First-principles data

underdense amorphous InGaZnO4 of density 4.75 g/cm³, In atom (bonded to 4 O and 1 H; to 5 O without the defect; 1.97 Å from the defect) at an O vacancy holding two H (charge +2; as one H on metal and a hydroxyl; the missing O was bonded to 2 In and 1 Ga; nearest metals Ga at 1.7 Å, In at 2.0 Å, In at 2.4 Å, Ga at 3.3 Å and Zn at 3.8 Å)
functional: DFT-r2SCAN
remark: not checked against measurements; a learned potential made the glass; without the cell's charged background, about 0.2 eV higher per unit of positive charge; with the core hole its sign may differ
initial-state In 1s binding-energy shift (relative to its element's mean in the defect-free film): 0.43 eV
initial-state In 1s binding-energy shift (relative to the same atom without the defect): 0.71 eV